Relaxed structures from a DFT study of a regular N atom (as a self-trapping site) near the interface of SiO2 on Si3N4

They can include metastable forms and reference structures, such as a clean host or a free molecule. Learned potentials proposed many of the starting structures, and made any amorphous part.

A periodic cell (H11N81O75Si97, charge -1, net moment 1 μB), relaxed in r2SCAN:
264
Lattice="11.3 0 0 0 11.3 0 0.0291 0.0511 25.4063" pbc="T T T"
O 6.325 10.152 0.115
Si 6.887 8.629 0.241
O 9.022 5.919 0.347
N 1.814 6.488 0.329
Si 3.232 9.742 0.285
O 10.509 10.606 0.308
N 10.735 7.881 0.405
Si 9.643 2.273 0.674
O 5.007 5.935 0.771
N 4.201 8.379 0.798
N 1.687 9.287 0.845
O 11.098 2.973 0.901
Si 1.163 2.039 1.036
N 3.797 11.168 1.04
Si 6.147 4.82 1.068
N 8.313 3.119 1.266
Si 3.493 3.854 1.313
Si 5.529 10.928 1.253
Si 10.023 6.64 1.401
N 6.285 1.059 1.585
O 2.569 2.56 1.638
N 5.105 3.534 1.697
N 9.278 0.89 1.814
N 6.644 7.978 1.823
Si 10.635 11.148 1.872
N 11.224 5.528 1.976
Si 1.547 6.153 1.956
Si 7.789 1.618 2.058
N 0.686 0.909 2.192
N 2.738 4.983 2.334
N 7.136 5.301 2.405
Si 5.047 8.426 2.371
Si 1.322 9.211 2.551
Si 5.534 2.179 2.694
Si 8.062 3.914 2.792
N 10.999 9.788 2.836
N 5.213 10.077 2.766
Si 3.766 11.05 2.838
N 9.17 7.154 2.872
H 10.285 9.071 2.93
Si 7.414 6.939 2.966
N 1.501 7.566 3.058
N 7.088 2.566 3.389
Si 10.998 4.638 3.434
H 3.656 6.881 3.445
N 2.395 10.22 3.46
N 4.303 1.302 3.577
N 0.903 3.449 3.719
N 9.53 3.828 3.699
N 4.434 7.479 3.673
Si 0.73 1.721 3.811
Si 2.403 4.267 3.859
H 9.737 1.827 4.115
N 10.51 1.275 4.451
Si 9.666 6.755 4.524
N 11.178 6.025 4.607
N 6.854 7.36 4.589
N 2.433 5.692 4.736
Si 1.355 6.941 4.72
N 1.977 1.157 4.873
N 3.433 3.534 5.015
N 8.487 5.567 5.024
Si 3.54 1.869 5.077
Si 1.946 10.73 5.073
H 7.411 2.528 5.209
Si 5.275 7.175 5.158
Si 9.07 4.054 5.426
H 5.636 10.854 5.421
N 0.412 10.385 5.694
Si 10.383 0.285 5.779
N 8.074 2.785 5.947
N 9.269 7.764 5.857
Si 3.322 5.013 5.979
N 4.873 5.668 6.04
Si 7.794 6.768 5.976
N 3.163 10.161 6.143
N 1.839 7.727 6.214
N 9.007 10.683 6.234
H 10.92 4.992 6.343
N 5.048 8.3 6.463
Si 4.645 11.019 6.496
N 4.27 1.432 6.59
N 10.23 4.303 6.619
Si 3.344 8.557 6.765
Si 9.271 9.069 6.886
N 10.819 0.825 7.32
N 2.27 5.195 7.373
N 7.124 6.352 7.408
Si 0.417 10.6 7.413
Si 7.496 2.551 7.538
Si 5.847 5.271 7.459
N 6.026 3.492 7.693
N 7.692 9.253 7.712
Si 8.109 10.966 7.706
N 6.94 0.929 7.846
Si 1.834 6.824 7.755
Si 6.029 8.805 7.867
Si 4.651 2.438 8.009
N 10.743 9.273 7.96
N 5.141 10.347 7.991
N 1.686 0.161 8.248
Si 10.299 3.795 8.215
N 0.621 3.137 8.266
N 3.181 7.729 8.312
Si 0.568 1.473 8.457
N 8.962 2.744 8.492
Si 1.983 4.064 8.613
N 3.281 3.066 8.839
N 4.879 5.536 8.848
Si 5.805 0.218 9.026
N 0.591 6.947 8.971
N 8.916 11.207 9.21
Si 0.145 8.57 9.336
Si 4.338 7.033 9.422
N 4.88 1.51 9.512
N 5.605 8.189 9.504
Si 9.39 1.523 9.62
N 10.259 4.829 9.581
H 5.233 4.971 9.611
Si 2.484 10.905 9.663
H 9.333 5.02 9.937
N 1.54 9.498 9.946
N 11.064 1.312 10.004
N 1.728 4.808 10.159
Si 0.267 5.713 10.211
N 6.484 10.649 10.32
Si 3.519 2.224 10.364
Si 8.056 11.186 10.679
N 2.286 1.054 10.798
N 10.773 8.608 10.928
Si 5.844 9.156 10.881
N 8.4 1.603 11.005
N 3.857 6.519 11.027
H 8.72 6.883 11.174
Si 2.967 5.016 11.315
Si 0.582 0.901 11.43
Si 1.032 9.168 11.531
N 3.733 3.454 11.642
Si 9.916 7.432 11.826
N 11.164 6.187 11.866
O 7.007 8.745 11.984
N 4.437 9.191 11.959
Si 3.723 7.652 12.316
N 0.847 10.66 12.316
N 8.676 10.772 12.259
N 1.981 7.992 12.429
Si 9.03 1.187 12.519
N 10.72 1.616 12.642
O 2.264 5.38 12.76
O 5.591 4.753 12.934
Si 1.154 6.554 12.946
Si 7.404 9.959 13.024
N 6.048 11.076 13.075
Si 4.518 3.535 13.223
Si 4.565 10.255 13.348
N 9.599 8.106 13.372
H 10.168 8.933 13.529
O 5.395 2.257 13.623
O 3.196 11.11 13.568
O 8.013 1.643 13.727
N 4.618 7.06 13.772
Si 1.628 10.731 13.823
Si 5.969 5.971 13.929
O 7.419 6.76 13.948
Si 6.478 1.152 13.997
Si 0.081 1.896 14.161
O 1.193 3.06 14.168
O 0.847 6.809 14.538
O 3.585 3.744 14.593
Si 8.383 7.951 14.557
O 0.854 0.556 14.663
O 1.438 9.401 14.7
N 7.556 9.461 14.676
N 4.821 9.56 14.936
O 10.262 2.257 15.249
O 6.148 5.157 15.338
Si 4.493 7.928 15.26
Si 2.24 3.282 15.397
O 6.36 0.542 15.516
Si 1.5 7.987 15.463
Si 6.267 10.196 15.655
O 3.027 7.64 15.86
O 9.08 7.784 16.01
O 2.422 1.865 16.232
O 5.611 7.408 16.35
O 1.499 4.341 16.444
Si 6.302 5.973 16.721
Si 10.24 2.009 16.837
O 10.465 5.768 16.828
O 0.787 8.2 16.894
O 8.743 1.549 17.163
O 0.077 0.963 17.281
O 7.798 6.087 17.348
Si 9.277 6.778 17.253
O 6.165 9.952 17.27
Si 1.686 0.887 17.355
Si 0.2 4.665 17.407
O 1.955 10.56 17.461
O 10.582 3.36 17.627
O 5.442 5.142 17.769
Si 1.205 9.238 18.083
O 4.683 2.786 18.357
Si 7.965 1.792 18.547
O 7.272 3.258 18.581
Si 5.833 10.768 18.633
O 6.824 0.711 18.729
O 2.259 1.561 18.72
Si 5.793 3.909 18.735
O 9.658 7.487 18.679
O 11.084 9.695 18.723
O 4.372 0.152 18.761
O 0.616 5.147 18.881
Si 3.824 1.639 19.119
O 2.095 8.4 19.182
Si 9.976 8.838 19.541
O 9.054 1.502 19.699
O 8.561 9.582 19.764
O 6.033 9.847 19.957
O 5.738 4.603 20.188
O 3.846 6.562 20.191
Si 0.749 4.987 20.484
Si 2.518 7.474 20.466
O 3.93 2.119 20.658
O 1.849 3.818 20.694
O 1.329 6.449 20.934
Si 7.382 9.848 20.862
O 10.611 8.744 21.045
Si 4.844 5.616 21.079
Si 8.984 0.997 21.234
O 10.66 4.556 21.262
Si 3.137 3.252 21.494
O 7.683 11.331 21.498
O 10.26 0.071 21.583
O 2.906 8.464 21.698
O 8.969 2.417 22.019
O 3.986 4.555 21.963
O 5.806 6.543 21.963
O 7.292 8.713 22.011
Si 10.855 9.965 22.121
O 1.136 10.266 22.337
Si 10.053 3.561 22.441
O 2.665 2.463 22.796
Si 6.825 7.404 22.873
Si 2.205 9.209 22.943
O 11.298 2.686 22.96
O 8.11 6.489 23.256
O 10.144 9.481 23.481
Si 1.411 2.944 23.664
O 9.35 4.338 23.678
O 1.456 4.627 23.725
O 1.287 8.148 23.763
O 3.686 6.558 23.981
O 3.24 9.831 24.034
Si 8.349 5.373 24.427
N 6.125 7.79 24.383
Si 2.546 5.518 24.561
H 9.549 1.829 24.711
O 1.502 1.878 24.88
O 6.931 4.782 24.993
Si 4.71 7.18 25.121
Si 9.973 9.283 25.075
O 3.36 4.252 25.166
O 8.456 8.886 25.324
Si 1.089 8.003 25.361

A periodic cell (H11N81O75Si97, charge -1, net moment 1 μB), relaxed in HSE06:
264
Lattice="11.3 0 0 0 11.3 0 0.0291 0.0511 25.4063" pbc="T T T"
O 6.316 10.146 0.133
Si 6.875 8.625 0.241
N 1.805 6.478 0.347
Si 3.227 9.732 0.302
O 10.5 10.59 0.324
O 9.018 5.909 0.358
N 10.73 7.87 0.432
Si 9.646 2.26 0.7
O 5.008 5.924 0.79
N 4.204 8.372 0.81
O 11.095 2.958 0.942
N 1.688 9.273 0.87
Si 1.163 2.031 1.063
Si 6.141 4.802 1.086
N 3.794 11.149 1.076
N 8.314 3.105 1.295
Si 3.493 3.838 1.323
Si 5.524 10.916 1.277
Si 10.022 6.619 1.411
N 6.285 1.044 1.611
O 2.571 2.547 1.668
N 5.103 3.518 1.718
N 9.277 0.88 1.829
N 6.639 7.966 1.825
Si 10.632 11.135 1.884
N 11.218 5.514 2
Si 1.537 6.142 1.97
Si 7.789 1.606 2.078
N 0.688 0.889 2.211
N 2.726 4.968 2.329
N 7.125 5.288 2.428
Si 5.046 8.423 2.375
Si 1.319 9.201 2.57
Si 5.532 2.161 2.717
Si 8.05 3.901 2.809
N 10.997 9.775 2.845
N 5.219 10.064 2.79
N 9.164 7.111 2.893
Si 3.768 11.029 2.875
Si 7.41 6.928 2.954
H 10.286 9.061 2.95
N 1.49 7.551 3.072
N 7.087 2.553 3.408
Si 10.996 4.622 3.456
H 3.636 6.901 3.479
N 2.396 10.194 3.495
N 4.321 1.272 3.615
N 0.892 3.427 3.729
N 9.508 3.851 3.735
N 4.424 7.494 3.687
Si 0.723 1.695 3.832
Si 2.395 4.243 3.843
H 9.748 1.883 4.13
N 10.485 1.279 4.454
Si 9.672 6.715 4.532
N 11.18 5.999 4.633
N 6.844 7.382 4.572
N 2.436 5.672 4.717
Si 1.363 6.923 4.723
N 1.983 1.144 4.885
N 3.45 3.529 4.977
Si 3.545 1.866 5.095
N 8.452 5.554 5.105
Si 1.915 10.719 5.094
H 7.45 2.446 5.213
Si 5.263 7.21 5.162
Si 9.053 4.022 5.461
N 0.352 10.413 5.664
Si 10.314 0.311 5.799
N 9.284 7.776 5.835
Si 7.805 6.852 5.917
N 8.107 2.697 5.956
Si 3.329 4.992 5.952
N 4.89 5.665 6.007
N 1.879 7.698 6.202
N 3.107 10.136 6.202
H 5.6 10.692 6.273
N 8.956 10.67 6.275
H 10.864 5.009 6.385
N 5.089 8.28 6.547
N 4.22 1.529 6.648
N 10.194 4.301 6.654
Si 3.378 8.527 6.793
Si 9.328 9.076 6.894
Si 4.351 11.117 6.9
N 10.763 0.835 7.337
N 2.299 5.163 7.351
Si 5.823 5.264 7.42
N 7.021 6.556 7.385
Si 0.384 10.628 7.379
Si 7.515 2.471 7.553
N 6.109 3.54 7.616
Si 1.851 6.784 7.732
N 7.725 9.152 7.735
Si 8.032 10.888 7.759
N 6.839 0.847 7.88
Si 6.35 8.138 7.852
N 10.791 9.265 7.932
N 1.663 0.182 8.127
Si 4.718 2.546 8.054
N 0.63 3.128 8.236
Si 10.295 3.757 8.239
N 3.192 7.676 8.305
Si 0.565 1.465 8.461
N 8.968 2.684 8.51
Si 1.989 4.044 8.61
N 4.288 10.792 8.605
N 4.934 5.535 8.833
N 3.32 3.1 8.853
N 0.6 6.942 8.917
Si 5.693 0.35 9.185
N 8.911 11.148 9.206
Si 0.279 8.601 9.293
Si 4.318 7.002 9.428
Si 2.663 10.938 9.393
N 5.632 8.135 9.456
Si 9.452 1.448 9.631
N 5.161 1.855 9.642
N 10.242 4.846 9.562
H 5.274 4.954 9.589
N 1.731 9.522 9.844
N 11.13 1.299 10.018
N 1.724 4.829 10.128
H 9.426 4.751 10.146
Si 0.261 5.734 10.175
N 6.467 10.635 10.278
Si 3.626 2.252 10.371
N 2.593 0.904 10.572
Si 8.044 11.173 10.675
Si 5.852 9.139 10.834
N 10.917 8.697 10.869
N 8.399 1.566 10.97
N 3.866 6.484 11.012
H 8.808 7.062 10.987
Si 2.931 5.003 11.321
Si 1.173 9.273 11.45
Si 0.739 1.072 11.502
N 3.68 3.462 11.669
Si 9.979 7.553 11.729
N 11.167 6.257 11.802
O 7.009 8.729 11.928
N 4.446 9.167 11.894
N 8.637 10.76 12.248
Si 3.741 7.632 12.291
N 0.938 10.727 12.256
N 2.027 8.031 12.386
Si 8.977 1.181 12.521
N 10.602 1.608 12.671
O 2.229 5.423 12.741
Si 1.147 6.625 12.897
O 5.578 4.703 12.95
Si 7.38 9.935 12.996
N 6.027 11.048 13.034
Si 4.465 3.52 13.243
N 9.591 8.163 13.287
Si 4.556 10.229 13.306
H 10.13 9.002 13.473
O 5.29 2.206 13.627
O 3.231 11.117 13.556
O 7.911 1.662 13.677
N 4.639 7.037 13.733
Si 1.648 10.787 13.784
Si 5.986 5.945 13.9
O 7.437 6.73 13.873
Si 6.412 1.129 13.966
Si 0.03 1.906 14.132
O 1.079 3.132 14.241
O 0.808 6.887 14.477
Si 8.391 7.931 14.483
O 0.874 0.601 14.632
O 3.523 3.752 14.594
N 7.531 9.421 14.641
O 1.447 9.454 14.667
N 4.813 9.523 14.889
Si 4.48 7.899 15.219
O 10.209 2.185 15.257
O 6.179 5.163 15.322
Si 2.179 3.304 15.413
Si 1.49 8.039 15.414
O 6.328 0.503 15.479
Si 6.245 10.163 15.619
O 3.004 7.628 15.789
O 9.093 7.739 15.929
O 2.386 1.894 16.251
O 5.574 7.388 16.333
O 1.502 4.375 16.489
Si 6.296 5.973 16.706
Si 10.227 1.988 16.836
O 10.454 5.773 16.845
O 0.802 8.236 16.863
O 8.741 1.528 17.203
Si 9.265 6.793 17.22
O 6.136 9.944 17.242
O 0.067 0.956 17.308
O 7.781 6.123 17.342
Si 1.673 0.896 17.361
Si 0.18 4.662 17.417
O 1.957 10.573 17.474
O 10.57 3.353 17.6
O 5.453 5.114 17.743
Si 1.207 9.246 18.073
O 4.679 2.778 18.382
Si 7.956 1.776 18.571
O 7.263 3.239 18.608
O 9.63 7.526 18.638
Si 5.826 10.752 18.613
O 6.824 0.684 18.73
O 2.26 1.553 18.73
Si 5.79 3.902 18.734
O 11.089 9.692 18.728
O 4.374 0.146 18.771
O 0.565 5.123 18.907
Si 3.819 1.627 19.129
O 2.081 8.394 19.178
Si 9.967 8.847 19.531
O 9.025 1.499 19.742
O 8.558 9.589 19.779
O 6.029 9.823 19.936
O 5.729 4.623 20.173
O 3.832 6.571 20.208
Si 0.727 4.977 20.499
Si 2.496 7.474 20.465
O 3.908 2.104 20.671
O 1.827 3.812 20.719
O 1.314 6.44 20.932
Si 7.364 9.837 20.857
O 10.593 8.743 21.042
Si 4.83 5.614 21.075
Si 8.955 0.981 21.266
O 10.647 4.544 21.294
Si 3.122 3.243 21.499
O 7.654 11.312 21.517
O 10.227 0.054 21.623
O 2.87 8.461 21.708
O 3.98 4.543 21.951
O 5.788 6.526 21.978
O 7.268 8.697 22.005
O 8.96 2.395 22.061
Si 10.831 9.946 22.133
O 1.108 10.255 22.363
Si 10.041 3.547 22.463
O 2.657 2.465 22.811
Si 6.808 7.394 22.872
O 11.288 2.687 22.998
Si 2.184 9.204 22.958
O 8.087 6.476 23.273
O 10.135 9.448 23.499
Si 1.408 2.945 23.683
O 9.332 4.329 23.693
O 1.455 4.622 23.755
O 1.279 8.144 23.791
O 3.682 6.547 24.011
O 3.219 9.826 24.054
Si 8.337 5.364 24.439
N 6.117 7.784 24.39
Si 2.545 5.507 24.585
H 9.553 1.828 24.734
O 1.504 1.89 24.908
O 6.93 4.766 25.021
Si 4.712 7.166 25.138
Si 9.966 9.267 25.09
O 3.363 4.24 25.181
Si 1.084 7.995 25.384
O 8.448 8.88 25.351

A periodic cell (H11N81O75Si97, charge -2), relaxed in HSE06:
264
Lattice="11.3 0 0 0 11.3 0 0.0291 0.0511 25.4063" pbc="T T T"
O 6.325 10.154 0.121
Si 6.883 8.632 0.245
O 9.039 5.919 0.341
N 1.812 6.492 0.349
Si 3.237 9.737 0.297
O 10.496 10.607 0.329
N 10.735 7.885 0.423
Si 9.645 2.275 0.703
O 5.02 5.924 0.768
N 4.21 8.377 0.801
O 11.096 2.979 0.92
N 1.692 9.287 0.859
N 3.802 11.162 1.049
Si 1.161 2.053 1.057
Si 6.159 4.808 1.074
N 8.312 3.12 1.287
Si 3.497 3.858 1.327
Si 5.53 10.923 1.266
Si 10.025 6.637 1.414
N 6.291 1.052 1.599
O 2.571 2.567 1.65
N 5.11 3.53 1.698
N 9.28 0.898 1.831
N 6.646 7.974 1.82
Si 10.636 11.155 1.892
N 11.225 5.531 1.991
Si 1.544 6.158 1.979
Si 7.789 1.623 2.077
N 0.687 0.913 2.201
N 2.736 4.984 2.34
N 7.141 5.299 2.406
Si 5.052 8.422 2.377
Si 1.326 9.217 2.568
Si 5.534 2.174 2.7
Si 8.06 3.916 2.815
N 11.003 9.791 2.843
N 5.212 10.072 2.769
N 9.167 7.146 2.874
Si 3.766 11.05 2.852
Si 7.413 6.935 2.968
H 10.29 9.078 2.951
N 1.498 7.57 3.07
N 7.083 2.567 3.397
H 3.645 6.883 3.438
Si 10.996 4.646 3.455
N 2.395 10.226 3.471
N 4.303 1.303 3.576
N 0.895 3.448 3.718
N 9.526 3.841 3.719
N 4.436 7.465 3.659
Si 0.73 1.719 3.828
Si 2.395 4.261 3.863
H 9.75 1.852 4.169
N 10.517 1.269 4.465
Si 9.659 6.754 4.53
N 11.173 6.032 4.614
N 6.843 7.361 4.57
N 2.427 5.69 4.731
Si 1.356 6.944 4.733
N 1.986 1.16 4.871
N 3.424 3.534 5.012
N 8.475 5.576 5.04
Si 3.546 1.87 5.088
Si 1.945 10.737 5.098
H 7.422 2.533 5.218
Si 5.267 7.163 5.153
H 5.609 10.868 5.339
Si 9.07 4.067 5.453
N 0.416 10.393 5.715
Si 10.396 0.293 5.814
N 9.255 7.786 5.831
N 8.084 2.789 5.952
Si 3.316 5.013 5.979
N 4.87 5.657 6.022
Si 7.783 6.806 5.966
N 3.174 10.168 6.142
N 1.847 7.729 6.213
N 9.006 10.699 6.236
H 10.906 5.021 6.377
N 5.039 8.294 6.438
Si 4.672 11.018 6.463
N 4.296 1.436 6.58
N 10.23 4.317 6.64
Si 3.352 8.567 6.768
Si 9.278 9.086 6.88
N 10.828 0.824 7.349
N 2.264 5.196 7.361
N 7.072 6.43 7.388
Si 7.501 2.549 7.547
Si 5.841 5.289 7.451
Si 0.417 10.594 7.452
N 6.048 3.518 7.677
N 7.701 9.242 7.685
Si 8.075 10.963 7.696
N 6.92 0.941 7.847
Si 1.835 6.823 7.755
Si 6.049 8.775 7.84
N 10.723 9.253 7.942
N 5.213 10.332 7.916
Si 4.682 2.451 8.011
Si 10.322 3.763 8.227
N 1.686 0.11 8.289
N 0.642 3.111 8.266
N 3.185 7.727 8.303
Si 0.61 1.436 8.502
N 8.97 2.734 8.488
Si 1.991 4.058 8.604
N 3.304 3.084 8.814
N 4.879 5.546 8.838
N 0.572 6.925 8.942
Si 5.741 0.206 9.028
N 8.893 11.185 9.192
Si 0.124 8.553 9.323
Si 4.342 7.042 9.416
N 4.91 1.562 9.515
N 5.608 8.192 9.486
Si 9.399 1.489 9.591
N 10.272 4.805 9.587
H 5.202 4.954 9.59
Si 2.686 10.749 9.617
N 1.499 9.455 9.898
N 11.046 1.291 10
H 9.365 4.898 10.017
N 1.748 4.824 10.141
Si 0.275 5.707 10.197
N 6.458 10.655 10.314
Si 3.498 2.235 10.352
Si 8.032 11.188 10.656
N 2.242 1.192 10.833
N 10.749 8.581 10.917
Si 5.825 9.164 10.865
N 8.398 1.593 10.975
N 3.869 6.526 11.021
H 8.714 6.829 11.196
Si 2.981 5.025 11.3
Si 0.628 0.927 11.398
Si 1.022 9.168 11.483
N 3.769 3.491 11.619
Si 9.914 7.406 11.818
N 11.174 6.174 11.858
O 7.013 8.747 11.952
N 4.462 9.155 11.987
N 8.669 10.772 12.233
Si 3.719 7.642 12.315
N 0.859 10.66 12.275
N 1.982 8.001 12.419
Si 9.036 1.181 12.483
N 10.717 1.608 12.622
O 2.277 5.396 12.745
Si 1.163 6.563 12.926
O 5.611 4.747 12.955
Si 7.406 9.953 12.994
N 6.049 11.064 13.071
Si 4.521 3.535 13.197
Si 4.573 10.236 13.34
N 9.6 8.091 13.363
H 10.154 8.93 13.493
O 5.389 2.252 13.607
O 3.206 11.078 13.564
O 8.008 1.647 13.684
N 4.611 7.045 13.787
Si 1.63 10.724 13.776
Si 5.967 5.97 13.94
Si 6.482 1.152 13.964
O 7.412 6.762 13.96
Si 0.074 1.88 14.132
O 1.143 3.084 14.194
O 0.859 6.814 14.525
Si 8.385 7.953 14.543
O 0.891 0.568 14.627
O 3.57 3.724 14.568
O 1.41 9.415 14.685
N 7.568 9.464 14.655
N 4.839 9.555 14.936
O 10.241 2.184 15.23
Si 4.495 7.93 15.258
Si 2.227 3.287 15.381
O 6.154 5.163 15.354
Si 1.5 8.004 15.437
O 6.377 0.55 15.49
Si 6.284 10.207 15.622
O 3.023 7.673 15.853
O 9.071 7.783 16.004
O 2.413 1.881 16.235
O 1.511 4.356 16.443
O 5.594 7.406 16.369
Si 6.302 5.981 16.728
Si 10.244 1.989 16.814
O 10.465 5.781 16.841
O 0.797 8.212 16.881
O 8.758 1.537 17.186
Si 9.271 6.789 17.249
O 6.191 9.977 17.248
Si 1.694 0.89 17.347
O 0.087 0.963 17.289
Si 0.201 4.663 17.385
O 7.795 6.1 17.361
O 1.961 10.565 17.47
O 10.58 3.36 17.567
O 5.458 5.136 17.779
Si 1.217 9.235 18.073
O 4.702 2.786 18.388
Si 7.981 1.791 18.562
O 7.288 3.255 18.599
Si 5.854 10.772 18.615
O 6.84 0.713 18.746
O 2.279 1.554 18.713
Si 5.812 3.911 18.745
O 9.65 7.497 18.678
O 11.101 9.681 18.734
O 4.394 0.155 18.761
O 0.605 5.105 18.876
Si 3.836 1.633 19.124
O 2.106 8.396 19.176
Si 9.983 8.837 19.545
O 9.059 1.505 19.722
O 8.574 9.586 19.775
O 6.049 9.843 19.937
O 5.758 4.614 20.193
O 3.851 6.565 20.203
Si 0.746 4.972 20.473
Si 2.515 7.471 20.46
O 3.917 2.102 20.669
O 1.848 3.812 20.703
O 1.326 6.438 20.904
Si 7.384 9.845 20.857
Si 4.851 5.615 21.08
O 10.605 8.745 21.055
Si 8.985 0.989 21.25
O 10.662 4.545 21.261
Si 3.135 3.245 21.498
O 7.684 11.323 21.505
O 10.257 0.062 21.604
O 2.882 8.452 21.705
O 3.994 4.544 21.948
O 8.98 2.406 22.039
O 5.803 6.539 21.972
O 7.28 8.708 22.002
Si 10.852 9.956 22.137
O 1.132 10.255 22.35
Si 10.057 3.56 22.446
O 2.666 2.475 22.809
Si 6.821 7.405 22.877
O 11.307 2.703 22.976
Si 2.198 9.199 22.957
O 8.104 6.49 23.261
O 10.151 9.479 23.501
Si 1.418 2.962 23.683
O 9.345 4.347 23.665
O 1.464 4.639 23.741
O 1.284 8.146 23.785
O 3.686 6.558 24.002
O 3.234 9.824 24.043
Si 8.353 5.377 24.43
N 6.124 7.794 24.384
Si 2.548 5.524 24.588
H 9.551 1.843 24.734
O 1.502 1.903 24.898
O 6.944 4.776 24.999
Si 4.719 7.175 25.133
Si 9.972 9.284 25.096
O 3.356 4.254 25.18
O 8.451 8.888 25.325
Si 1.089 8.006 25.384
